First-principles data

Co₅Ga₄Al (P4/mmm, no. 123), +1.5% uniaxial strain along [110] by r2SCAN meta-GGA -> mean atomic volume 11.5 Å3/atom
TiMoAuAl₅ (Pmm2, no. 25) by HSE06 hybrid DFT -> mean atomic volume 15.4 Å3/atom
BaSrCo₄P₈ (P4/mmm, no. 123), at 3 GPa by MACE-MPA-0 (machine-learned potential) -> mean atomic volume 16.6 Å3/atom
In₅Ga₂SbN₈ (P3m1, no. 156) by r2SCAN meta-GGA -> mean atomic volume 14.9 Å3/atom